DFT results

crystal & system & theory & remark & singlet energy relative to the triplet (without ZPE) [eV] \\
\hline
gaseous RhF3 & name: rhodium trifluoride & r²SCAN-D4//ωB97X-D3(BJ) & the singlet is spin-contaminated, so the true gap is probably about twice this & 0.37 \\
gaseous NiOI⁻ & triplet, anion of: iodooxonickel & ωB97M-V//ωB97X-D3(BJ) & the singlet is spin-contaminated, so the true gap is probably about twice this & 0.50 \\